Simulation summary

r2SCAN+rVV10 run on Rb2NaGaP2 [Ibam] finished: volume = 26.6 A^3/atom
PBE+U run on NaFe2OF5 [Imm2] finished: calculated band gap = 2.68 eV
PBE run on B2 MgAg [Pm-3m] finished: B0 = 64 GPa [expt.: bulk modulus = 66.2 GPa (beta', single crystal, 250 K, from single-crystal elastic constants)]
r2SCAN run on Ni12Zn2P7 [P-6] finished: volume = 11.6 A^3/atom